With HSE06 hybrid DFT, we obtain for Al on Si's site next to interstitial Cr in diamond cubic Si [Fd-3m] (charge +1, spin 2, about Cs symmetry, nucleus: Cr with 1 Al at 2.48 Å and 9 Si at 2.53 to 2.83 Å, part of the defect and with the most spin) (remark: not checked against measurements) a ⁵³Cr quadrupolar coupling constant CQ of 18.0 MHz and a η_EFG of 0.21.
Calculations on the Cr_In defect in cubic In2O3 (charge 0, spin 3/2, on the In site with 6 O at a mean 2.18 Å, about S6 symmetry, nucleus: Cr with 6 O at 2.05 Å, part of the defect and with the most spin) with HSE06 hybrid DFT (remark: not checked against measurements) yield a ⁵³Cr quadrupolar coupling constant CQ of -3.96 MHz and a η_EFG of 0.00.
With DD-PBE0 on HSE06 geometries, we obtain for Cr on Hf's site in monoclinic HfO2 [P21/c] (charge -2, spin 2, about C1 symmetry, nucleus: Cr with 4 O at 1.98 to 2.13 Å, part of the defect and with the most spin) (remark: not checked against measurements) a ⁵³Cr quadrupolar coupling constant CQ of -11.3 MHz.
Calculations on the Cr_Si defect in 4H-SiC (4H polytype, charge -2, spin 2, on the quasi-cubic site of Si, about C3v symmetry, nucleus: Cr with 4 C at 2.05 to 2.07 Å, part of the defect and with the most spin) with PBEsol on HSE06 geometries (remark: not checked against measurements) yield a ⁵³Cr quadrupolar coupling constant CQ of -31.3 MHz.